Simulation summary

crystal, symmetry, theory, remark, bulk modulus [GPa], experimental value
Ge3 S8 Sn1, "I-42m, #121", PBE+D3(BJ), -, 31, -
Cd1 Mg3 S2 Se2, "Cmm2, #35", PBEsol, -, 54, -
YBi3Cl12, Im-3m, LDA, -, 39, -
In2 P1 Sb1, "P3m1, #156", PBEsol, -, 51, -
Al4 Ni3 Ru1, "Im-3m, #229", PET-OMat-S (machine-learned potential), -, 171, -
Co1 Ru1, "P2/m, #10", MACE-MPA-0 (machine-learned potential), -, 246, -
LaYB4C4, P4/m, PET-MAD-S 1.6 (machine-learned potential), -, 153, -
Au, "Fm-3m, #225", MACE-MPA-0 (machine-learned potential), -, 135, bulk modulus = 180 GPa (fcc)
Al3 N8 Sb2 Y3, "Pm, #6", PET-OMat-S+D3(BJ) (machine-learned potential), -, 116, -
NiPdAl4O8, F-43m, PET-OMat-S (machine-learned potential), -, 180, -
TiTaRu4Al2, R-3m, PBEsol, -, 242, -
Ge2 Sb1 Sc1 Se5, "P3m1, #156", LDA, -, 53, -
YSc4AlIn2N8, Pm, SevenNet-l3i5 (machine-learned potential), -, 165, -
Al1 As3 Ga3 Sb1, "Cm, #8", PBEsol, -, 66, -
In1 O3 Sc1, "C2/m, #12", MACE-MPA-0 (machine-learned potential), -, 133, -
Al1 Ga3 Sb4, "P-43m, #215", PET-OMat-S (machine-learned potential), -, 47, -
Al4 As5 Ga2 P1, "P3m1, #156", GFN1-xTB (tight binding), -, 64, -
Zn4TeSe2S, P-42m, Stillinger-Weber (force field), -, 76, -
As1 Nb4 O16 P3, "P1, #1", SevenNet-0 (machine-learned potential), -, 50, -
Al1 As2 Ga1 In1 Sb1, "C2, #5", PET-OMAD-S+D3(BJ) (machine-learned potential), -, 60, -
As2 Ga3 In3 Sb4, "Cm, #8", MACE-MPA-0+D3(BJ) (machine-learned potential), -, 51, -
α-Sn, Fd-3m, PET-OMAD-S (machine-learned potential), -, 42, bulk modulus = 42.6 GPa (α (diamond cubic))
Al5PAs3Sb, Cm, PBEsol, -, 70, -
zinc-blende GaP, F-43m, PBEsol, doubtful, 85, bulk modulus = 88.7 GPa (zincblende)
Hf3 N5 Zr2, "C2/m, #12", PET-MAD-S 1.6 (machine-learned potential), -, 219, -
B4 N1 P3, "P-43m, #215", PBE, -, 186, -
Cd1 Mg10 O12 Zn1, "P-1, #2", SevenNet-0+D3(BJ) (machine-learned potential), -, 147, -
Cu1 Ni1 S8 Zn2, "P-1, #2", PET-OMat-S (machine-learned potential), -, 74, -
InGaBi2, P42/nmc, SevenNet-l3i5 (machine-learned potential), -, 28, -
Ag1 Au1 K4 Sb2, "C2/m, #12", PET-MAD-S 1.6 (machine-learned potential), -, 17, -
Al6 P1 Sb5, "Pm, #6", PET-OMat-S (machine-learned potential), -, 52, -
Cs1 I6 Rb1 Sn1, "F-43m, #216", PBEsol+D3(BJ), -, 24, -